| Crystal | Space group | System | Theory | Result |
|---|---|---|---|---|
| CoFCl | - | 2D sheet | HISS | theoretical widest gap near the Fermi level 4.868 eV; theoretical gap between filled and empty levels 4.868 eV; largest spin moment on one atom 2.682 μB |
| AgAlSiO4 | I-4 | - | HSE06 | theoretical widest gap near the Fermi level 4.060 eV; theoretical gap between filled and empty levels 4.060 eV |